DFT results

Compound & Symmetry & System & Functional & Remark & Result & experiment \\
\hline
Sc8AgAu3Hg2Al2 & Cm & - & PET-MAD-S 1.6 (machine-learned potential) & - & polycrystalline shear modulus in the Voigt-Reuss-Hill approximation 33.97 GPa; polycrystalline Young's modulus (Hill) 90.11 GPa; ω$_{max}$(Γ) of the simulation cell 288.7 cm^-1; alloy formation enthalpy from the R$\bar{3}$m parent compounds Sc$_{4}$Ag$_{2}$HgAl and Sc$_{4}$Au$_{2}$HgAl -0.800 meV/atom; Hill-averaged Poisson ratio 0.326; aggregate compressional wave velocity V$_{P}$ 4.104 km/s & - \\
ordered NbW$_{2.5}$Mo$_{2.5}$ & C2/m & neutral W vacancy defect (next to 6 Mo and 2 W), 36-atom host supercell & HSE06 & - & N(E) within ~0.4 eV of E$_{F}$ 0.444 states/eV per atom & - \\
Sb2AsS2 & C2/m & - & GW (G₀W₀@r2SCAN) & - & calculated widest DOS gap near the Fermi level E$_{F}$ 0.675 eV; calculated electronic gap between occupied and empty levels 0.675 eV & - \\
KAuI$_{4}$ & P2$_{1}$/c & neutral K vacancy defect, 24-atom host supercell & PBEsol & doubtful: the moment doesn't fit the electron count, so bands are partly filled on this k-mesh & M$_{tot}$ per cell 0.616 μ_B; largest atomic spin magnetic moment 0.081 μ_B & - \\
Ni8ZnSi2 & Immm & - & LDA & - & N(E) within ~0.4 eV of E$_{F}$ 0.831 states/eV per atom & - \\
Al5PSb4 & I-4 & - & SevenNet-0 (machine-learned potential) & - & polycrystalline shear modulus in the Voigt-Reuss-Hill approximation 19.21 GPa; polycrystalline Young's modulus (Hill) 51.72 GPa; C11 78.17 GPa; C12 41.77 GPa; C13 47.09 GPa; C33 75.71 GPa & - \\
ordered Cu$_{2}$ZnSiTe$_{0.5}$Se$_{3.5}$ & P1 & dopants close together & MACE-MPA-0 (machine-learned potential) & doubtful: the cells may differ in a second way, such as a distortion that only some of them made, so their differences needn't come from the stated change & binding energy E$_{b}$ of the defect pair (negative for attraction) 0.082 eV & - \\
AlBN$_{2}$(11$\bar{2}$0) surface & R3m & 8.5 Å thick film & PBEsol & - & electron affinity (EA) 2.66 eV & - \\
D019 WCo3 & P63/mmc & Ga substituting for Co, 8.33% Ga & LDA & - & N(E) within ~0.4 eV of E$_{F}$ 0.864 states/eV per atom; M$_{tot}$ per cell 0.000 μ_B; largest atomic spin magnetic moment 0.000 μ_B & - \\
chalcopyrite CuBS$_{2}$ & - & Ni at the Cu position, on 1 of 8 sublattice sites & HSE06 & doubtful: it includes the strain energy of another functional's geometry & ΔE$_{sub}$ -0.35 eV & - \\
MgAu$_{6}$Ag & P$\bar{6}$m2 & - & BEEF-vdW & - & N(E) within ~0.4 eV of E$_{F}$ 0.294 states/eV per atom & - \\
AgCd2AlSe4 & I-42m & (100) surface, 9.0 Å film & HSE06 & - & calculated E$_{g}$^dir 2.108 eV & - \\
ordered Li$_{3}$PTe$_{3.5}$Se$_{0.5}$ & Pm & - & r2SCAN & - & CBM effective mass 0.76 mₑ & - \\
fergusonite GdNbO$_{4}$ & - & - & HSE06 & - & largest atomic spin magnetic moment 6.940 μ_B & - \\
Zr$_{5}$S$_{2}$(001) surface & C2/c & 9.6 Å thick film & r2SCAN & - & N(E) within ~0.2 eV of E$_{F}$ 0.873 states/eV per atom & - \\
Ca$_{2}$AuGa(110) surface & P4/mmm & 7.6 Å thick film & LDA & doubtful: it includes the strain energy of another functional's geometry & E$_{surf}$ 1.00 J m-2 & - \\
SrAg$_{5}$ & F$\bar{4}$3m & Zr at the Sr position, on 1 of 4 sublattice sites & LAK & doubtful: it includes the strain energy of another functional's geometry & ΔE$_{sub}$ 2.05 eV & - \\
Ti2Ta2Ru3Cu & R3m & (11-20) surface, 4.4 Å film & r2SCAN & - & electron work function 4.33 eV & - \\
Co2PtNiCu4 & P3m1 & (11-20) surface, 5.1 Å film & optB88-vdW & - & electron work function 4.52 eV & - \\
La$_{2}$IrAg(11$\bar{2}$0) surface & R$\bar{3}$m & 4.2 Å thick film & SG4 & - & electron work function 2.92 eV & - \\
BaMgAuZn & R3m & - & mBEEF & - & N(E) within ~0.2 eV of E$_{F}$ 0.505 states/eV per atom; mean carrier speed at the Fermi energy 6.164 10⁵ m/s & - \\
CdSe(100) surface & Pmmn & 6.5 Å thick film & HISS & - & calculated E$_{g}$^dir 2.648 eV & CdSe (P63mc): band gap = 1.75 eV (n-type) \\
ordered Ga$_{0.375}$Al$_{0.625}$P$_{0.5}$As$_{0.5}$ & R3m & neutral Al antisite on the Ga site (next to 1 As and 3 P), 48-atom simulation cell, with respect to the elemental phases & HSE06 & doubtful: it includes the strain energy of another functional's geometry & formation enthalpy -0.42 eV & - \\
HfScZr$_{6}$Sb$_{4}$P$_{4}$ & Cm & - & PET-OMAD-S (machine-learned potential) & - & enthalpy of formation -1.22 eV per atom & - \\
HfZrMoRh & P4mm & - & r2SCAN & - & lattice parameter a 3.290 Å; lattice parameter c 6.592 Å & - \\
AlB$_{3}$N$_{4}$ & P$\bar{4}$3m & Ga at the B position, on 1 of 12 sublattice sites & MACE-MPA-0 (machine-learned potential) & - & ΔE$_{sub}$ 1.98 eV & - \\
ordered Sc$_{2}$Sn$_{0.5}$Ge$_{0.5}$O$_{2}$ & Cmmm & - & TPSS & - & N(E) within ~0.4 eV of E$_{F}$ 0.192 states/eV per atom & - \\
ordered In$_{0.25}$Ga$_{0.75}$As & P3m1 & neutral In vacancy defect, 32-atom host supercell & GAM & - & calculated electronic gap between occupied and empty levels 0.000 eV & - \\
In$_{5}$GaAs$_{2}$Sb$_{4}$ & C2 & - & r2SCAN & - & shortest nearest-neighbor distance 2.533 Å & - \\
MgSc4PtCu2 & R-3m & (10-10) surface, 5.4 Å film & r2SCAN+D3(BJ)-ATM & - & N(E) within ~0.2 eV of E$_{F}$ 0.904 states/eV per atom & - \\
F1 In1 O3 Se1(001) surface & P-1, triclinic & 19.6 Å thick layer & WC & - & ionization potential (IP) 6.83 eV & - \\
Ca$_{2}$MnBr$_{6}$ & - & Se at the Br position (next to 2 Ca and 1 Mn) in a sheet, on 1 of 18 sublattice sites & PBEsol & - & M$_{tot}$ per cell 14 μ_B; largest atomic spin magnetic moment 4.479 μ_B & - \\